According to PBEsol, PdCoNi2 in F-43m has a lowest optical phonon at the zone centre (negative if imaginary) of 174.4 cm⁻¹.

According to PET-OMat-S (machine-learned potential), Si3Ge5 in Pmm2 (-1.5% biaxial strain in the (100) plane) has a lowest optical phonon at the zone centre (negative if imaginary) of 80.87 cm⁻¹.